DFT results

crystal & symmetry & system & method & remark & hole mass (harmonic mean over directions) [m_e] \\
\hline
NaTaN2 & R-3m & -1.6% biaxial strain in the (11-20) plane & rev-vdW-DF2 & doubtful & 0.375 \\